1. Ni6Pd in #166: PBEsol total magnetic moment per atom 0.6 μB per atom
2. In3Al3P5Sb in P3m1, -3% biaxial strain in the (10-10) plane: r2SCAN near-Fermi-level density of states (DOS, window half-width ≈ 0.4 eV) 0.062 states/eV per atom, total energy per atom referenced to zero strain 19.22 meV per atom, mean biaxial stress (tension positive) -4.276 GPa
3. CeNF in #166: HSE06 volume 14 Å³/atom
4. InSnAu2Co in #156: MACE-MPA-0 (machine-learned potential) second-order elastic constant C44 26.53 GPa, isotropic Poisson ratio (VRH) 0.358, longitudinal sound velocity vl (polycrystalline) 3.152 km s⁻¹, transverse sound velocity vt of the polycrystalline aggregate 1.484 km s⁻¹, θD from elastic constants 183.4 K
5. Al2W3Ta2 in #166: LDA E_form 0.0 eV per atom
6. TiCo4Pt in F-43m: mBEEF (remark: doubtful) E_form -0.4 eV per atom
7. BaSrY2O5 in P-1, -1.5% biaxial strain in the (001) plane: PBEsol volume 16 Å³/atom
8. Ni3Pd3Co2 in #47: SevenNet-l3i5 (machine-learned potential) volume 13 Å³/atom
9. AlGaBAs3 in #8, using the GaAlBP3 cell parameters: HSE06 computed minimum vertical band gap 1.527 eV
10. Cu2FeSiSe4 in Pmn21: MACE-MPA-0 (machine-learned potential) (remark: not the ground state) frequency of the lowest Γ-point optical mode (negative values denote imaginary frequencies) 44.52 1/cm
11. In3Se2S in #156: LDA volume 27 Å³/atom
12. Tl2IrPO8 in #65: SCAN+rVV10 total magnetic moment per atom 0.1 μB per atom
13. CoOs4Hf5 in #123, (001) biaxial strain, ε = -3%: HSEsol total magnetic moment per atom 0.1 μB per atom
14. CuMoO4 in Cmcm: r2SCAN E_form -1.6 eV per atom [measured: CuMoO4 (P-1): formation enthalpy -225 kcal/mol (298 K)]
15. cubic potassium niobium oxide, uniaxially strained by +3% along [001]: HSE06 computed minimum vertical band gap 3.459 eV, median energy of optical excitations 7.077 eV, total energy per atom referenced to zero strain 12.95 meV per atom, applied uniaxial stress (σ > 0 for tension) 10.57 GPa
16. Mo3VB4 in #36, Cmc21-ordered, unlike-pair fraction 50%: PET-OMAD-S (machine-learned potential) E_form -0.6 eV per atom
17. C3H3BrN2O3 in #11, (001) biaxial strain, ε = -0.5%: rVV10 volume 12 Å³/atom
18. C4Br4S3 in #2, (010) biaxial strain, ε = +1.5%: HSE06+D3 cell parameter a 8.258 Å, cell parameter along the b axis 8.301 Å, cell length c 9.285 Å, ρ 2.742 g cm⁻³, average nearest-neighbor distance 1.706 Å, shortest Br–neighbor distance in the first coordination shell 1.849 Å
19. GaCa2CuTe4 in #121: r2SCAN ρ 4.278 g cm⁻³, average nearest-neighbor distance 2.755 Å, cell parameter a 6.376 Å, cell length c 13.82 Å, mean distance d_avg of the 4 nearest atoms from the Ca site 3.040 Å
20. In3GaSb4 in I212121: r2SCAN energy relative to the ordered P-4m2 structure -4.631 meV per atom
21. MoW3Si2 in #42, uniaxially strained by -2% along [100]: r2SCAN cell parameter a 4.805 Å, cell parameter along the b axis 8.454 Å, cell length c 8.459 Å, ρ 13.60 g cm⁻³, average nearest-neighbor distance 2.502 Å, shortest W–neighbor distance in the first coordination shell 2.551 Å
22. Fe5Co2Ni5 in C2/m, +3.38% shear strain between [010] and [001]: HSEsol computed bandgap 0.0 eV
23. NiCo3Nb4 in #38: PBEsol frequency of the lowest Γ-point optical mode (negative values denote imaginary frequencies) -32.70 1/cm
24. SnLu3C in #221: LAK computed bandgap 0.0 eV
25. MoTiNb2 in #123: r2SCAN volume 17 Å³/atom
26. SiSe3 in #11: r2SCAN+rVV10 mean distance d_avg of the 6 nearest atoms from the Si site 2.560 Å
27. CdZn2Ca3S3Se3 in #8: AK13 computed bandgap 3.0 eV
28. Hg9PbMg2S6Te6 in #8: PET-OMAD-S (machine-learned potential) frequency of the lowest Γ-point optical mode (negative values denote imaginary frequencies) 11.84 1/cm
29. Al4Cu3Pt in #229: HSE06 frequency of the lowest Γ-point optical mode (negative values denote imaginary frequencies) 47.45 1/cm
30. WMoO6 in #99: r2SCAN cell parameter a 5.296 Å, cell length c 4.013 Å, ρ 5.545 g cm⁻³, average nearest-neighbor distance 1.811 Å
31. ReKF6 in #225: PBEsol maximum local spin moment 1.588 μ_B, isotropic Poisson ratio (VRH) 0.354
32. Cd4Zn2Se3Te3 in #8: PBEsol E_form -0.5 eV per atom